Simulation summary

Compound & Space group & Method & Remark & Maximum phonon frequency at Γ (simulation cell) [cm⁻¹] & Maximum local spin moment [Bohr magnetons] \\
\hline
MnCa2SeO6 & I4/m & PBEsol & not the ground state & 636.8 & 2.536 \\